Simulation summary

Formula & Space group & System & Theory & Mean radial displacement of the defect's first coordination shell (positive outward) [angstrom] & Largest displacement of a host atom [angstrom] \\
\hline
CHfNZr & P3m1 & neutral nitrogen vacancy defect ($\mathrm{Vac_{N}}$) (next to 6 Zr), supercell size: 32 atoms & r²SCAN & 0.063 & 0.094 \\